Simulation summary

SrCaPb2O6 in Pmc21 | r2SCAN+rVV10 | volume: 14.1 Å³/atom